First-principles data

4H-SiC (P6₃mc, no. 186), aluminum substitutional on silicon adjacent to a fluorine interstitial (Al(Si)–Fᵢ), at the h site of Si, total magnetic moment 0 μ_B for q = 0 and 1 μ_B for q = -1, metastable configuration for q = 0 | r2SCAN (remark: a lower electronic state was found; one charge is never the lowest (negative U); such values missed their lab check) | Franck–Condon shift dFC in charge state 0, from the geometry of charge state -1: 1.46 eV
parallel bilayer of GaSe-type AlS on GaS midway between AbbA BccB and AbbA CaaC stacking, anion positions in capital letters, lowest plane first, strained to remove the lattice mismatch | rev-vdW-DF2 (remark: not checked against measurements) | E_rel (reference: AbbA BccB stacking): 12.66 meV per unit cell | vertical distance between the nearest atomic planes of adjacent layers: 3.262 angstrom | change in electrostatic potential from the bottom vacuum to the top vacuum: 24.6 mV
C_i near the SiO₂/4H-SiC(112̄0) interface, 2.5 Å into the amorphous SiO2 from interface 2, bonded to 2 O + 1 Si at charge +2, bonded to 2 O + 1 Si at charge -2, Fermi level at the VBM of 4H-SiC, against graphite | HISS (remark: one site in one model; includes a wider rearrangement of the stack; its rebonding leaves an atom further out short of a bond; not checked against measurements) | defect formation energy in charge state -1: 6.22 eV | defect formation energy in charge state -2: 9.86 eV
bare Pd(111), C atom (bonded to 2 H and 2 C; one of 2 alike) of intact adsorbed Ru(EtCp)2, coverage 0.95 per nm² | r2SCAN on r2SCAN+rVV10 geometries (remark: partly dissociated, with a bond stretched by over 18%) | ground-state QTAIM charge of C: 0.06 e | Bader charge of C with the core hole (hole charge included): -1.08 e | adsorbate's uptake of Bader electrons in response to core ionisation (overstates the charge transfer): 0.68 | range of initial-state C 1s core-level shifts among like atoms (max − min): 0.16 eV
reaction Ru(hfac)2(CO)2* + H* → Ru(hfac)(CO)2* + Hhfac* on Ru(0001) precovered with 5.0 H per nm², 1.59 nm² cell, Hhfac: hexafluoroacetylacetone (enol), hfac: hexafluoroacetylacetonate | RPBE//rev-vdW-DF2 (remark: the layer rearranges into a higher form than its reference, and a lower one may exist; the search may have missed a lower arrangement of the layer; DFT didn't follow the whole path) | activation energy relative to the separately adsorbed reactants: 0.29 eV
hydroxylated monoclinic HfO₂(1̄11), with 2.3 terminal OH and 2.3 bridging OH per nm², reaction O-BCl2* + H2O → O-BCl(OH)* + HCl (co-reactant's ligand exchange; following O-H* + BCl3 → O-BCl2* + HCl; the grafted B is bonded to two O of the surface), in-plane supercell area of 1.31 nm² | transition-state theory on RPBE//r2SCAN+rVV10 (remark: r2SCAN+rVV10 missed its lab check on barriers; the barrier may be largely the molecule's release from another site; the reference surface relaxed to a lower form) | log_10 r for barrier crossing from the gas phase (r in s⁻¹ per unoccupied site, p = 1 Torr, T = 300 °C): -2.7 | log_10 r for barrier crossing from the gas phase (r in s⁻¹ per unoccupied site, p = 1 Torr, T = 400 °C): -1.8 | log10 of the rate constant (s⁻¹) for reaction from the adsorbed state at 100 °C: -2.7 | log10 of the rate constant (s⁻¹) for reaction from the adsorbed state at 200 °C: 0.8 | log10 of the rate constant (s⁻¹) for reaction from the adsorbed state at 300 °C: 3.1 | log10 of the rate constant (s⁻¹) for reaction from the adsorbed state at 400 °C: 4.7
aqueous reaction NH2OH + H16Si10 (SMILES [SiH2]1[SiH]2[SiH2][SiH]3[SiH2][SiH]1[SiH2][SiH]([SiH2]2)[SiH2]3) → H19NOSi10 (SMILES NO[SiH]1[SiH2][SiH]2[SiH2][SiH]([SiH3])[SiH2][SiH]([SiH2]1)[SiH2]2), undissociated species, c = 1 mol/L, pure H2O as implicit solvent only | r2SCAN-D4/SMD//B3LYP-D4 (remark: checked against only a few measurements) | Gibbs free energy of reaction at 25 °C: -9.4 kJ mol⁻¹
normal-density amorphous SiO₂ generated by bond switching, reaction Si-O + HCl → Si-Cl + H-O of one molecule with one Si-O bond, one representative site, d(Si–O) = 1.61 Å, ∠Si–O–Si = 146°, attacked Si bound to 4 O, leaving O to 2 Si | transition-state theory on r2SCAN+rVV10 (remark: not checked against measurements; the glass is a bond-switching model; the attacked bond doesn't fully break; no tunnelling or back reaction) | log10 of the pre-exponential factor in s⁻¹ at 25 °C, including the zero-point contribution: 12.4 | log10 of the rate constant in s⁻¹ from the pre-reaction complex at 400 °C: 4.1 | log10 of the reaction rate per bond in s⁻¹ at 400 °C, in equilibrium with the gas at 1 bar: -9.0 | log10 of the pre-exponential factor in s⁻¹ at 400 °C, including the zero-point contribution: 12.3 | log10 of the rate constant in s⁻¹ from the pre-reaction complex at 900 °C: 7.5 | log10 of the reaction rate per bond in s⁻¹ at 900 °C, in equilibrium with the gas at 1 bar: -3.1
trigonal YOF, lithium interstitial (Liᵢ) | r2SCAN | Bader charge on Li for defect charge state q = +1: 0.91 e
near-interfacial Pt_Si defect with H incorporated in SiO₂-on-Si(001), 3.6 Å deep in Si, measured from interface 1 | r2SCAN (remark: one site in one model; one charge is only metastable; not checked against measurements) | (-1/-2) charge transition level above the Si VBM: 1.16 eV
bulk solid phase of Ga₂O₃ (C2/m), etch reaction 1/2 Ga2O3(s) + 3 HCl(g) + 2 N2H4(g) → GaCl3(N2H4)2(g) + 1.5 H2O(g) | RPBE//r2SCAN+rVV10 (remark: only r2SCAN+rVV10 has a lab check's verdict) | overall reaction energy, normalised to the number of atoms removed: -2.53 eV
single Cu adatom on bare C54-TiSi2(001), reacted surface configurations included | r2SCAN+rVV10 (remark: this method missed its lab check; may include a change of the surface itself; it reacts with the surface, and a lower structure may well be missing; the thin slab distorts; the surface is metastable, as it has a lower form) | −E_ads, relative to the free atom (positive for stable adsorption): 5.06 eV